Simulation summary

Q: What does r²SCAN+U give for CsRb2CrF6 in P-1?
A: The heat of formation is -3.08 eV atom⁻¹.

Task: estimate the r²SCAN shifted to the HSE06 gap result for AgPdO2 (silver palladium oxide) in I4122.
Answer: theoretical absorption onset relative to the band gap 0.15 eV, photon energy at which the direct absorption coefficient reaches 10 μm⁻¹ 1.55 eV, optical absorption coefficient for vertical transitions at a wavelength of 589 nm 30 per μm and ideal solar conversion efficiency of a 0.5 micron thick PV cell without phonon-assisted absorption 28.4 %

Q: What does r2SCAN give for Ti4C2Se in Cmcm?
A: The unscreened plasma energy of the conduction electrons is 2.83 eV, the minimum Drude plasma frequency over polarization directions is 2.36 eV, the lowest plasmon energy ħω_pl is 21.00 eV, the opaque-surface solar absorptance α_sol is 46 %, the luminous transmittance of a 10 nm thick film is 29 % and the width of the hyperbolic region is 0.00 eV.

Q: What does HSE06 give for HgScPuO6 in P-31c?
A: The theoretical VBM–CBM gap is 2.43 eV.

Task: estimate the r2SCAN result for La7Rh2Ge2 (lanthanum rhodium germanide) in Imm2.
Answer: mean Bader effective charge QB of La 1.09 e, mean Bader effective charge QB of Rh -1.91 e and mean Bader effective charge QB of Ge -1.88 e

Q: What does r²SCAN+U+rVV10 give for RbTl2VI6 (rubidium thallium vanadium iodide) in R3?
A: The distance to the convex hull is 80 meV atom⁻¹, the mass density is 5.08 g cm⁻³ and the formation energy with SOC is -0.752 eV atom⁻¹.

Task: estimate the r2SCAN result for Sc2US4 (scandium uranium sulfide) in Cmcm.
Answer: heat of formation -2.10 eV atom⁻¹

Q: What does r²SCAN+rVV10 give for VAgP2Se6 in P1?
A: The number of electrons in occupied 4d states per Ag atom is 9.9, the centroid of the occupied Ag 4d PDOS (E_VBM = 0) is -3.46 eV, the number of electrons in occupied 3d states per V atom is 3.7, the centroid of the occupied V 3d PDOS (E_VBM = 0) is -1.68 eV, the number of electrons in occupied 3p states per P atom is 3.0 and the number of electrons in occupied 4p states per Se atom is 4.4.